{"compound": "germanium monoselenide", "system": "atomically thin sheet", "method": "HSE", "electron affinity χ [eV]": 3.2}
{"compound": "antimony(III) sulfide", "system": "atomically thin sheet", "method": "GGA-PBE", "electron affinity χ [eV]": 5.2}
{"compound": "tungsten disulphide", "system": "atomically thin sheet, cell parameters taken from WSe2", "method": "LAK", "electron affinity χ [eV]": 4.7}
{"compound": "ordered GaTe0.25Se0.5S0.25", "system": "atomically thin sheet", "method": "r²SCAN", "remark": "doubtful", "electron affinity χ [eV]": 3.7}
{"compound": "arsenic(III) selenide", "system": "atomically thin sheet, ε = +2.4% along the shortest lattice translation, zero transverse strain", "method": "HSE06+D3(BJ)", "electron affinity χ [eV]": 4.4}
{"compound": "SbTaC2", "system": "atomically thin sheet", "method": "LDA+U", "remark": "doubtful", "electron affinity χ [eV]": 5.2}
{"compound": "WMoSTe3", "system": "sheet", "method": "r²SCAN", "remark": "doubtful", "electron affinity χ [eV]": 3.6}
{"compound": "HfZrO3Te", "system": "sheet, +1% uniaxial strain along a shortest lattice vector", "method": "HSE06@PBE", "remark": "doubtful", "electron affinity χ [eV]": 3.8}
{"compound": "ordered SnS1.5Se0.5", "system": "atomically thin sheet", "method": "r²SCAN", "remark": "doubtful", "electron affinity χ [eV]": 5.5}
{"compound": "MgSn2O3", "system": "atomically thin sheet", "method": "HSE06@PBE", "electron affinity χ [eV]": 2.4}
{"compound": "Sb2Se2Te", "system": "atomically thin sheet", "method": "PBE+D3(BJ)", "remark": "doubtful", "electron affinity χ [eV]": 4.5}
{"compound": "Hf3TiSSe7", "system": "sheet, +1% biaxial strain in its plane", "method": "LAK", "electron affinity χ [eV]": 5.3}
{"compound": "indium monosulfide", "system": "atomically thin sheet, biaxially strained in plane by +2.4%", "method": "optB88-vdW", "electron affinity χ [eV]": 5.2}
{"compound": "BiScSe2Te", "system": "atomically thin sheet", "method": "GGA-PBEsol", "electron affinity χ [eV]": 5.1}
{"compound": "GaS", "system": "sheet", "method": "GGA-PBE", "electron affinity χ [eV]": 3.9}
{"compound": "SbBiSeTe2", "system": "atomically thin sheet", "method": "HSEsol", "remark": "doubtful", "electron affinity χ [eV]": 4.5}